| crystal | symmetry | case | method | remark | formation enthalpy [eV] |
|---|---|---|---|---|---|
| Ag<sub>3</sub>Mg<sub>2</sub>Sc<sub>3</sub> | P-1, No. 2 | neutral Ag<sub>Sc</sub> center (next to 6 Ag, 4 Mg and 4 Sc), supercell size: 32 atoms, reference: pure elements | HSE06 | doubtful: it includes the strain energy of another functional's geometry | 0.31 |